DFT results

Crystal  System  Functional  Remark  Result
F-terminated β-Ga2O3(010) (11.6 F/nm²)  reaction Ga* + 3 F* + SiCl4(g) → Ga vacancy + GaF2Cl(g) + SiFCl3(g) at a top Ga atom (originally bonded to 3 F and 2 O), in-plane supercell area: 1.37 nm2  ωB97M-V//r2SCAN+rVV10  r2SCAN+rVV10 missed its lab check on which materials etch; the surface is metastable, as it has a lower form  energy of the overall reaction per atom removed 3.95 eV
β-Si3N4(0001) with 6.0 NH2 and 6.0 NH per nm²  Mo atom (in C10H24MoN3; bonded to 3 N, and to N of the surface) of the adsorbed product of the step N-H* + Mo(NtBu)2(NMe2)2 → N-Mo(NtBu)2(NMe2)* + HNMe2, coverage 0.67 per nm²  r2SCAN ΔSCF on r2SCAN+rVV10 geometries  its lab check passed, but had no case like this; its calibration, in a metal, may not carry over; the product may have lower forms; less sure for a transition metal in a compound  Mo 3d5/2 binding energy (referenced to the vacuum level of the adsorbate-free surface, calibrated to one measured line) 234.43 eV